First-principles data

ZnAl2O4 (zinc aluminate) [Cmcm, No. 63] / DFT-r2SCAN / mean electron effective mass 0.35 electron masses
La4SeS3O4 [Cm, No. 8] / DFT-r2SCAN (remark: doubtful) / mean electron effective mass 0.54 electron masses
Pb2Ca2SbBiS [I4mm, No. 107] / DFT-r2SCAN / mean electron effective mass 0.26 electron masses
Ba2Mg4SbAsBi2 [Cm, No. 8] / DFT-r2SCAN (remark: doubtful) / mean electron effective mass 0.35 electron masses
AgCuF6 [R-3, No. 148] / r2SCAN+rVV10 (remark: doubtful) / mean electron effective mass 2.13 electron masses
PbAt2 [R-3m], sheet, 3 layers / LAK / mean electron effective mass 0.18 electron masses
ordered Si0.25Ge0.75S2 [I-42m, No. 121] / rev-vdW-DF2 / mean electron effective mass 0.28 electron masses
LaBi2Sc3O9 [Cm] / TASK / mean electron effective mass 1.23 electron masses